formula & space group & theory & volume [Å³ per atom] \\
\hline
K$_4$Cr$_3$O$_6$Br$_7$ & No. 2 & DFT (r2SCAN) & 25.8 \\